With r²SCAN-L, we obtain for MoNi3 [Pm-3n] a ΔE_f of -0.02 eV/atom.
Calculations on CdZnO2 [P-4m2, #115] with r²SCAN-L yield a ΔE_f of -1.35 eV/atom.
Calculations on Ru5Cu3 [Amm2, #38] with r²SCAN yield a ΔE_f of 0.28 eV/atom.
Experiment gives RbBrCl2 (phase not stated) a formation enthalpy of -116.2 kcal/mol, or -1.26 eV/atom (298 K). Calculations on RbBrCl2 [P63/mmc, #194] with PBEsol+D4 yield a ΔE_f of -1.21 eV/atom.
Calculations on HfZr3C2N2 [Pmmm] with r²SCAN+SOC yield a ΔE_f of -1.57 eV/atom.
With GGA-PBEsol, we obtain for Ir2In3 [P-3m1] a ΔE_f of -0.11 eV/atom.
Calculations on Cs4LiI5 [R-3m, #166] with GGA-PBEsol yield a ΔE_f of -1.59 eV/atom.
When ZrSiO4 (zircon, I41/amd) is measured, the formation enthalpy is -2033.4 kJ/mol (298 K). With mBEEF, we obtain for zirconium silicate [F-43m, #216] a ΔE_f of -3.35 eV/atom.
With r²SCAN+SOC, we obtain for Rb2LiIrBr6 [P-3m1] a ΔE_f of -1.45 eV/atom.
Calculations on La2PtZn [Amm2, #38] with r²SCAN yield a ΔE_f of -0.78 eV/atom.
Calculations on Hg2Zn3S2Te3 [R3m, #160] with GGA-PBEsol yield a ΔE_f of -0.35 eV/atom.
With MS-PBEl, we obtain for PdCu7 [Fm-3m, #225] a ΔE_f of -0.05 eV/atom.
Calculations on Fe5Al3 [Im-3m, #229] with r²SCAN yield a ΔE_f of -0.13 eV/atom.
Calculations on Sr2NiSi3 [Pmm2] with r²SCAN yield a ΔE_f of -0.54 eV/atom.
Calculations on Cd3SeTe2 [P3m1, #156] with HSE06 (remark: doubtful: it includes the strain energy of another functional's geometry) yield a ΔE_f of -0.63 eV/atom.
Calculations on Ba3Hg2Cd2As4 [P-3m1] with WC yield a ΔE_f of -0.76 eV/atom.
Calculations on Ge4Te7Se [P3m1, #156] with GGA-PBEsol yield a ΔE_f of -0.01 eV/atom.
With PET-OMAD-S (machine-learned potential), we obtain for Al3PAsSb [P3m1, #156] a ΔE_f of -0.32 eV/atom.
Calculations on Ca4AlGa3O10 [Fmm2, #42] with SevenNet-l3i5 (machine-learned potential) yield a ΔE_f of -2.52 eV/atom.
With r²SCAN, we obtain for LaZnGa [Ima2, #46] a ΔE_f of -0.60 eV/atom.
Calculations on TiAu2 [I4/mmm, #139] with MACE-MPA-0 (machine-learned potential) yield a ΔE_f of -0.43 eV/atom.
Calculations on HfFe4Pd [F-43m, #216] with r²SCAN yield a ΔE_f of -0.18 eV/atom.
With WC, we obtain for TiMoN [Imma, #74] a ΔE_f of -1.10 eV/atom.
Calculations on ZrAuGa [F-43m, #216] with rSCAN yield a ΔE_f of -0.64 eV/atom.